Simulation summary

BaOCl (space group C2/m) was studied in r²SCAN, where its density equals 2.839 g/cm3, its average nearest-neighbor distance equals 2.369 angstrom, its lattice parameter a equals 7.673 angstrom, its unit-cell parameter b equals 7.762 angstrom, its length of lattice vector c equals 7.592 angstrom and its cell angle beta (conventional cell) equals 102.4 °. Within HSE06, cubic calcium fluoride (-1.5% (110) biaxial strain) is found to have a density of 3.228 g/cm3, an average nearest-neighbor distance of 2.338 angstrom, a minimum first-shell distance around Ca of 2.338 angstrom, a distance from calcium to the furthest atom in its first coordination sphere of 2.371 angstrom and an ε⊥ (normal to the (110) plane) of 1.285 %. Experiment gives unstrained CaF2 (cubic, Fm-3m) a density of 3.18 g/cm³ (293 K). Within r²SCAN, RuCo2NiRhAl5 (space group Amm2, No. 38) is found to have a density of 6.994 g/cm3, an average nearest-neighbor distance of 2.477 angstrom, a lattice parameter a of 2.965 angstrom, a unit-cell parameter b of 4.064 angstrom, a length of lattice vector c of 20.31 angstrom and a Rh-site bond length averaged over the 14 nearest neighbours of 2.692 angstrom. Within r²SCAN, AgInTe2 (silver indium telluride) (space group Amm2, No. 38) is found to have a density of 5.788 g/cm3, an average nearest-neighbor distance of 2.777 angstrom, a lattice parameter a of 9.219 angstrom, a unit-cell parameter b of 9.177 angstrom, a length of lattice vector c of 12.96 angstrom and an In-site bond length averaged over the 4 nearest neighbours of 2.860 angstrom. When AgInTe2 (chalcopyrite, I-42d) is measured, the density is 6.12 g/cm³ (X-ray). Within r²SCAN, Ti2N2Te (space group P-3m1, No. 164) is found to have a density of 5.835 g/cm3, an average nearest-neighbor distance of 2.221 angstrom, a lattice parameter a of 3.451 angstrom, a length of lattice vector c of 6.936 angstrom and a Te-site bond length averaged over the 12 nearest neighbours of 3.170 angstrom. Sc2Pt2Ge3 (space group Cmcm, No. 63) was studied in r²SCAN, where its density equals 9.392 g/cm3, its average nearest-neighbor distance equals 2.576 angstrom, its lattice parameter a equals 4.036 angstrom, its unit-cell parameter b equals 17.60 angstrom, its length of lattice vector c equals 6.948 angstrom and its Pt-site bond length averaged over the 10 nearest neighbours equals 2.767 angstrom. B3AlN3As (space group Pmm2) was studied in r²SCAN, where its density equals 3.608 g/cm3, its average nearest-neighbor distance equals 1.657 angstrom, its lattice parameter a equals 2.578 angstrom, its unit-cell parameter b equals 2.723 angstrom, its length of lattice vector c equals 11.56 angstrom and its average first-shell bond length around the N site equals 1.584 angstrom. Within r²SCAN, Sc5Pt4Li (space group P4/mmm, No. 123) is found to have a density of 9.183 g/cm3, an average nearest-neighbor distance of 2.849 angstrom, a lattice parameter a of 3.373 angstrom, a length of lattice vector c of 16.09 angstrom and a Li-site bond length averaged over the 14 nearest neighbours of 3.150 angstrom. Nb2WMoCo8 (space group P3m1, No. 156) was studied in r²SCAN (remark: doubtful: a missing or small moment may come from starting with too little spin, or none), where its density equals 10.76 g/cm3, its average nearest-neighbor distance equals 2.446 angstrom, its lattice parameter a equals 4.670 angstrom, its length of lattice vector c equals 7.659 angstrom and its Nb-site bond length averaged over the 16 nearest neighbours equals 2.792 angstrom. ordered Ga0.4Sc0.6N (space group C2/m, No. 12) was studied in HSE06, where its density equals 5.364 g/cm3, its average nearest-neighbor distance equals 2.117 angstrom, its lattice parameter a equals 9.710 angstrom, its unit-cell parameter b equals 4.451 angstrom, its length of lattice vector c equals 6.819 angstrom and its cell angle beta (conventional cell) equals 133.7 °. Within r²SCAN, TiWAlC (space group P-3m1, No. 164) is found to have a density of 8.357 g/cm3, an average nearest-neighbor distance of 2.276 angstrom, a lattice parameter a of 3.024 angstrom, a length of lattice vector c of 13.58 angstrom and a W-site bond length averaged over the 3 nearest neighbours of 2.130 angstrom. La4PdPS2 (space group P2/m) was studied in r²SCAN, where its density equals 5.855 g/cm3, its average nearest-neighbor distance equals 2.975 angstrom, its lattice parameter a equals 7.329 angstrom, its unit-cell parameter b equals 4.207 angstrom, its length of lattice vector c equals 7.353 angstrom and its cell angle beta (conventional cell) equals 108.7 °. Within r²SCAN, SbAlO3 (space group Cm) is found to have a density of 5.494 g/cm3, an average nearest-neighbor distance of 1.868 angstrom, a lattice parameter a of 5.204 angstrom, a unit-cell parameter b of 5.162 angstrom, a length of lattice vector c of 4.434 angstrom and a cell angle beta (conventional cell) of 93.17 °. CoCu3Al6 (space group P3m1) was studied in r²SCAN, where its density equals 4.826 g/cm3, its average nearest-neighbor distance equals 2.419 angstrom, its lattice parameter a equals 4.079 angstrom, its length of lattice vector c equals 9.826 angstrom and its Co-site bond length averaged over the 11 nearest neighbours equals 2.534 angstrom. Within r²SCAN, Zr12AlSi5C6 (space group P-62m) is found to have a density of 5.636 g/cm3, an average nearest-neighbor distance of 2.443 angstrom, a lattice parameter a of 5.757 angstrom, a length of lattice vector c of 13.70 angstrom and a Zr-site bond length averaged over the 3 nearest neighbours of 2.311 angstrom. Within PBEsol, Ta4CoFe3 (space group I4/mmm, No. 139) is found to have a density of 14.18 g/cm3, an average nearest-neighbor distance of 2.615 angstrom, a lattice parameter a of 4.287 angstrom, a length of lattice vector c of 24.21 angstrom and a Co-site bond length averaged over the 8 nearest neighbours of 2.628 angstrom.